DFT results

Compound & Symmetry & Case & Theory & Remark & Workfunction [eV] \\
\hline
CuF3Na (001) & Pnma & d_slab = 8.1 Å & PBEsol & doubtful: the cell isn't fully relaxed & 6.00 \\
S8Ta5 & - & substitutional W impurity at the Ta site (W_Ta) (site 1 of 3) in a sheet, 1/10 substitution & vdW-DF2 & - & 6.09 \\
AgSnY & - & (10-10) surface slab, roughly 8 angstroms thick & HSE06 & - & 4.54 \\
Ti4CrAlN2 & P-6m2 & (11-20) surface, 5.9 Å film & PBEsol & doubtful & 3.26 \\
SbSe & C2/m & two-dimensional (2D) nanosheet, 2-layer stack & LDA & - & 4.86 \\
Pd7In & I4/mmm & (100) surface, 5.9 Å film & vdW-DF-cx & - & 4.93 \\
PtCuAl & - & (110) film, about 8 Å thick & HSE06 & - & 4.44 \\
Ru2SiW & - & (110) surface slab, ca. 8 Å thick, in the ordered crystal's own setting, outermost Ru sites occupied by Fe & HISS & doubtful & 4.34 \\
Ni2Ga2Al & P-3m1 & (11-20) surface, 8.0 Å film & LDA & - & 4.95 \\
AlAuNb (110) & I4mm & d_slab = 8.4 Å & HSE06 & - & 4.23 \\
As2CaCu2 (11-20) & P-3m1 & d_slab = 8.0 Å & r²SCAN+SOC & - & 4.24 \\
Sc7Y3 (100) & C2/m & d_slab = 8.3 Å & LDA & - & 3.22 \\